Simulation summary

r2SCAN with HSE06 band edges predicts that a H interstitial defect in BaCuSeF (space group No. 129) (growth conditions giving the lowest defect formation energy) has a formation energy with Fermi level in mid gap of 2.16 eV.